## a-Si₃N₄ slab terminated by NH₂ (4.3 nm⁻²) and NH (4.3 nm⁻²), reaction N-H* + RuCpEt(CO)2 → N-RuEt(CO)2* + CpH (RuCpEt(CO)2 = dicarbonyl(cyclopentadienyl)(ethyl)ruthenium) at a full inhibitor layer of acetic acid (bound by AcOH + NH2* → C2H3O2* + NH3; 4.3 per nm²), lateral cell area: 1.16 nm²
ωB97M-V//r²SCAN+rVV10 results
remark: not checked against measurements; its edge-sharing tetrahedra may be unusually reactive; one patch of a glass that a learned potential made; the slab has a lower form
transition-state energy (relative to the separated reactants): 2.30 eV
activation barrier (from the adsorbed state): 3.24 eV
shift of the transition-state energy by the inhibitor (inhibited less uninhibited surface, each at its best site): 1.03 eV
reaction energy (from the separated reactants to the adsorbed products): 1.21 eV
reaction energy (from the separated reactants to the separated products): 1.84 eV

## a-HfO₂ (6.7 OH/nm²), reaction Ru(tmm)(CO)3 → Ru(tmm)(CO)2* + CO (Ru(tmm)(CO)3 = tricarbonyl(trimethylenemethane)ruthenium) at a full inhibitor layer of ethanol (bound by EtOH + OH* → C2H5O* + H2O; 5.9 per nm²), less one molecule per cell,, lateral cell area: 1.19 nm²
optB88-vdW//r²SCAN+rVV10 results
remark: not checked against measurements; one patch of a glass that a learned potential made
transition-state energy (relative to the separated reactants): 1.48 eV
activation barrier (from the adsorbed state): 2.29 eV
shift of the transition-state energy by the inhibitor (inhibited less uninhibited surface, each at its best site): 0.90 eV
reaction energy (from the separated reactants to the adsorbed products): 1.35 eV
reaction energy (from the separated reactants to the separated products): 1.80 eV

## methylated amorphous SiO₂ with 2.8 Si-CH₃/nm² and 1.4 OH/nm² (model of SiOCH), reaction O-H* + Ru(chd)(CO)3 → O-Ru(CO)3(chd·H)* (Ru(chd)(CO)3 = tricarbonyl(1,3-cyclohexadiene)ruthenium) at a full inhibitor layer of (dimethylamino)trimethylsilane (bound by SiMe3(NMe2) + H* → SiC3H9* + C2H7N; 0.7 per nm²), lateral cell area: 1.45 nm²
rev-vdW-DF2//r²SCAN+rVV10 results
remark: not checked against measurements; from a constrained structure, not a true saddle; one patch of a glass that a learned potential made; the slab may have a lower form
transition-state energy (relative to the separated reactants): 3.39 eV
activation barrier (from the adsorbed state): 3.97 eV
shift of the transition-state energy by the inhibitor (inhibited less uninhibited surface, each at its best site): 2.73 eV

## clean (0001) facet of Ru, reaction Hf(NMe2)4 → C8H23HfN4* + H* (by C-H scission; Hf(NMe2)4 = tetrakis(dimethylamido)hafnium) at a full inhibitor layer of acetylacetone (enol) (bound by Hacac → C5H7O2* + ½ H2; 2.5 per nm²), less one molecule per cell,, lateral cell area: 1.57 nm²
optB88-vdW//r²SCAN+rVV10 results
remark: not checked against measurements
transition-state energy (relative to the separated reactants): -0.43 eV
activation barrier (from the adsorbed state): 0.67 eV
shift of the transition-state energy by the inhibitor (inhibited less uninhibited surface, each at its best site): 2.30 eV
reaction energy (from the separated reactants to the adsorbed products): -0.92 eV

## wurtzite CoO(0001) with 5.7 bridging OH per nm² (a model of cobalt's native oxide), reaction Ru(EtCp)2 → C14H17Ru* + H* (by C-H scission; Ru(EtCp)2 = bis(ethylcyclopentadienyl)ruthenium) at a full inhibitor layer of butanethiol (bound by BuSH + OH* → C4H9S* + H2O; 5.7 per nm²), less one molecule per cell,, 1.40 nm² cell
rev-vdW-DF2//r²SCAN+rVV10 results
remark: not checked against measurements; from a constrained structure, not a true saddle; this method nearly closes the oxide's gap
transition-state energy (relative to the separated reactants): 2.82 eV
activation barrier (from the adsorbed state): 3.34 eV
shift of the transition-state energy by the inhibitor (inhibited less uninhibited surface, each at its best site): 2.61 eV

## bare W(110), reaction HfCp(OMe)3 → C8H13HfO3* + H* (by C-H scission; HfCp(OMe)3 = (cyclopentadienyl)trimethoxohafnium) at a full inhibitor layer of aniline (bound by aniline → C6H6N* + ½ H2; 2.0 per nm²), 1.48 nm² cell
rev-vdW-DF2//r²SCAN+rVV10 results
remark: not checked against measurements
transition-state energy (relative to the separated reactants): -0.27 eV
activation barrier (from the adsorbed state): 0.64 eV
shift of the transition-state energy by the inhibitor (inhibited less uninhibited surface, each at its best site): 2.40 eV
reaction energy (from the separated reactants to the adsorbed products): -1.05 eV

## a-Al₂O₃ (7.2 OH/nm²), reaction O-H* + MoOCl4 → O-MoOCl3* + HCl at a full inhibitor layer of aniline (bound by aniline + OH* → C6H6N* + H2O; 4.5 per nm²), less one molecule per cell,, lateral cell area: 1.11 nm²
HSE06-D3(BJ)//r²SCAN+rVV10 results
remark: not checked against measurements; from a constrained structure, not a true saddle; one patch of a glass that a learned potential made; the slab has a lower form; the true top may be higher
transition-state energy (relative to the separated reactants): 0.45 eV
activation barrier (from the adsorbed state): 1.89 eV
shift of the transition-state energy by the inhibitor (inhibited less uninhibited surface, each at its best site): 1.83 eV

## borosilicate glass (BSG) with 4 B atoms per 15 Si atoms (Si₃₀B₈O₇₂ cell), reaction B-O + NH3 → B-NH2 + H-O of one molecule with one B-O bond, at one 1.37 Å bond of the attacked BO3 unit, selected for low transition-state energy, the leaving O bridging 1 B and 1 Si at an angle of 124°
r²SCAN+rVV10 results
remark: barely checked against measurements; the glass is a bond-switching model; probably about 0.2 eV too low, to judge by coupled cluster on molecules
transition-state energy (relative to the free gas and the empty glass): 0.29 eV
activation barrier (from the molecule's lowest state beside the bond): 1.34 eV